Simulation summary

| Compound | Symmetry | Functional | Remark | Bulk/shear modulus ratio | P-wave velocity VP [km/s] | Sound velocity vT (shear mode) [km/s] | Average speed of sound [km/s] | Debye temp. [K] | Minimum lattice thermal conductivity κ_min [W m⁻¹ K⁻¹] |
|---|---|---|---|---|---|---|---|---|---|
| CaLaY2Te4 | P2/m | r²SCAN+rVV10 | metallic, and in good metals electrons carry most of the heat | 2.01 | 4.10 | 2.24 | 2.50 | 238 | 0.49 |
| Co2TaTe2 | Pnma | r²SCAN+rVV10 | metallic, and in good metals electrons carry most of the heat | 1.85 | 3.06 | 1.72 | 1.91 | 210 | 0.49 |
| Sc3RhGa3 | C2/m, no. 12 | r²SCAN | metallic, and in good metals electrons carry most of the heat | 2.19 | 5.21 | 2.78 | 3.10 | 348 | 0.85 |
| RbAlF4 | P4/mmm | r²SCAN | - | 1.82 | 5.51 | 3.10 | 3.45 | 427 | 1.1 |
| CaY5Bi6 | C2/m, no. 12 | r²SCAN+rVV10 | metallic, and in good metals electrons carry most of the heat | 1.88 | 3.53 | 1.97 | 2.19 | 207 | 0.42 |
| FeV2O6 | C2/m, no. 12 | r²SCAN+U | - | 1.44 | 5.07 | 3.05 | 3.37 | 447 | 1.2 |
| CrNi12Si3 | P4/mmm | r²SCAN | metallic, and in good metals electrons carry most of the heat | 2.10 | 6.73 | 3.63 | 4.05 | 550 | 1.6 |
| MgNi4Al3 | R-3m, no. 166 | r²SCAN | metallic, and in good metals electrons carry most of the heat | 2.11 | 6.55 | 3.53 | 3.94 | 510 | 1.4 |
| Pd5Au4Al4 | I4/m, no. 87 | r²SCAN | metallic, and in good metals electrons carry most of the heat | 4.62 | 4.14 | 1.70 | 1.92 | 231 | 0.68 |
| Sr3YSn12 | P4/mmm | r²SCAN | metallic, and in good metals electrons carry most of the heat | 1.85 | 3.56 | 1.99 | 2.22 | 218 | 0.46 |
| YScCu | Pnma | r²SCAN | metallic, and in good metals electrons carry most of the heat | 3.98 | 4.27 | 1.85 | 2.09 | 221 | 0.56 |
| Cs3ZnH5 | I4/mcm, no. 140 | r²SCAN | - | 1.54 | 2.60 | 1.53 | 1.70 | 178 | 0.39 |